DFT results

[r2SCAN meta-GGA] In5Ag2Mg4 (P2/m): mean Bader basin volume V_Bader of Mg = 7.1 Å3, mean Bader basin volume V_Bader of Ag = 28.3 Å3, mean Bader basin volume V_Bader of In = 31.1 Å3
[r2SCAN meta-GGA] ZrTi4In3 (P4/mmm): mean Bader basin volume V_Bader of Zr = 19.4 Å3, mean Bader basin volume V_Bader of Ti = 15.2 Å3, mean Bader basin volume V_Bader of In = 25.6 Å3
[r2SCAN meta-GGA] Sr2Ru2GeN (Immm): mean Bader basin volume V_Bader of Sr = 19.5 Å3, mean Bader basin volume V_Bader of Ru = 25.2 Å3, mean Bader basin volume V_Bader of Ge = 23.4 Å3, mean Bader basin volume V_Bader of N = 13.3 Å3
[r2SCAN meta-GGA] Hf2InSb3 (P-4m2): mean Bader basin volume V_Bader of Hf = 16.1 Å3, mean Bader basin volume V_Bader of In = 21.7 Å3, mean Bader basin volume V_Bader of Sb = 29.1 Å3
[r2SCAN meta-GGA] LaRh2GaGe (I4mm): mean Bader basin volume V_Bader of La = 21.4 Å3, mean Bader basin volume V_Bader of Rh = 19.6 Å3, mean Bader basin volume V_Bader of Ga = 15.8 Å3, mean Bader basin volume V_Bader of Ge = 17.6 Å3
[r2SCAN+rVV10] CrSI (Pmmn): mean Bader basin volume V_Bader of Cr = 10.2 Å3, mean Bader basin volume V_Bader of S = 23.2 Å3, mean Bader basin volume V_Bader of I = 43.4 Å3
[r2SCAN+U] Cr4Si2O7Cl2 (Pc): mean Bader basin volume V_Bader of Cr = 12.4 Å3, mean Bader basin volume V_Bader of Si = 2.8 Å3, mean Bader basin volume V_Bader of O = 14.5 Å3, mean Bader basin volume V_Bader of Cl = 28.6 Å3
[r2SCAN+U] K2Pu3O8(TeO3)2 (P-1): mean Bader basin volume V_Bader of K = 20.0 Å3, mean Bader basin volume V_Bader of Pu = 14.1 Å3, mean Bader basin volume V_Bader of Te = 21.7 Å3, mean Bader basin volume V_Bader of O = 16.2 Å3
[r2SCAN meta-GGA] MnNiP2 (Pmc21): mean Bader basin volume V_Bader of Mn = 9.3 Å3, mean Bader basin volume V_Bader of Ni = 9.9 Å3, mean Bader basin volume V_Bader of P = 14.6 Å3
[r2SCAN meta-GGA] MnTi6Se2 (P-62m): mean Bader basin volume V_Bader of Ti = 12.4 Å3, mean Bader basin volume V_Bader of Mn = 21.3 Å3, mean Bader basin volume V_Bader of Se = 22.8 Å3
[r2SCAN meta-GGA] AuIr2RuLa6 (R3): mean Bader basin volume V_Bader of La = 28.3 Å3, mean Bader basin volume V_Bader of Ru = 32.6 Å3, mean Bader basin volume V_Bader of Ir = 35.1 Å3, mean Bader basin volume V_Bader of Au = 36.3 Å3
[r2SCAN meta-GGA] Li2NaBP2O8 (P-1): mean Bader basin volume V_Bader of Na = 8.6 Å3, mean Bader basin volume V_Bader of Li = 3.1 Å3, mean Bader basin volume V_Bader of B = 1.1 Å3, mean Bader basin volume V_Bader of P = 2.8 Å3, mean Bader basin volume V_Bader of O = 15.7 Å3